First-principles data

Al2MnNb6 in P-62m was studied in r2SCAN meta-GGA, where its average QTAIM atomic volume of Nb equals 17.5 Å³, its average QTAIM atomic volume of Mn equals 15.8 Å³ and its average QTAIM atomic volume of Al equals 16.1 Å³.
Sn2Cs3Br9 in P-3m1 was studied in r2SCAN+rVV10, where its calculated band-gap energy (incl. SOC) equals 0.00 eV.
Within r2SCAN+rVV10, K6MnS4 in P63mc is found to have a ⟨q_Bader⟩(K) of 0.78 e, a ⟨q_Bader⟩(Mn) of 1.13 e and a ⟨q_Bader⟩(S) of -1.46 e.
SrPd2Sb in R-3m was studied in r2SCAN meta-GGA, where its electric field gradient Vzz at Sr equals -6.13 ×10²¹ V/m², its Sr-site field-gradient asymmetry parameter equals 0.00, its absolute value of the nuclear quadrupole coupling constant of strontium equals 45.2 MHz, its highest-frequency Sr NQR line equals 7.53 MHz, its electric field gradient Vzz at Pd equals 9.76 ×10²¹ V/m² and its Pd-site field-gradient asymmetry parameter equals 0.00.
Pd3CoTe8 in C2/m was studied in r2SCAN+rVV10, where its imaginary dielectric function ε2 (interband only) at 0.5 eV equals 88, its imaginary dielectric function ε2 (interband only) at 0.75 eV equals 63, its imaginary dielectric function ε2 (interband only) at 1 eV equals 42, its imaginary dielectric function ε2 (interband only) at 1.25 eV equals 37, its imaginary dielectric function ε2 (interband only) at 1.5 eV equals 32 and its imaginary dielectric function ε2 (interband only) at 2 eV equals 23.
Au2Mg5Ge in Pbam was studied in r2SCAN meta-GGA, where its average QTAIM atomic volume of Mg equals 6.7 Å³, its average QTAIM atomic volume of Au equals 40.5 Å³ and its average QTAIM atomic volume of Ge equals 40.0 Å³.
Bi3AsSe2 in C2/c was studied in r2SCAN+rVV10, where its total DOS at the Fermi energy calculated with SOC equals 0.47 per eV per atom.
Within r2SCAN meta-GGA, GaPt9V2 in P4/mmm is found to have a nearest-neighbour V–Pt distance of 2.70 Å, a shortest Pt–Pt distance of 2.74 Å and a nearest-neighbour Pt–Ga distance of 2.75 Å.